Calculations on a surface Co atom (bonded to 7 Si, and to Si of the adsorbate; 0.4 Å below the adsorbate-free surface's top heavy atom) beside reacted SiBr4 (split into Br2Si (on Co and Si) and 2 × Br (on Co and Si)) on bare CoSi2(111), ending in a Si-Co-Si trilayer (coverage 0.91 per nm²) with r²SCAN+rVV10 (remark: other products may be lower) yield a shortest Co–Si bond length of 2.20 Å, a longest Co–Si bond of 2.47 Å and a substrate–adsorbate bond distance d(Co–Si) of 2.23 Å.